Simulation summary

Calculations on a nanosheet of Ga2SeS (P-3m1, #164) (3 layers) with PBE+D3(BJ) (remark: doubtful) yield a VBM depth below vacuum of 5.66 eV.